formula, symmetry, case, theory, remark, net spin magnetization integrated over the cell [μ_B], maximum local spin moment [μ_B]
GaAlAsSb, Pmm2, "iron on the gallium site, dopant: Fe, 12.5%", r2SCAN, -, 5, 3.509
CdAs2, I4122, "neutral arsenic-on-cadmium antisite defect, 24-atom supercell", PBE, "doubtful: the moment doesn't fit the electron count, so bands are partly filled on this k-mesh", 0.558, 0.098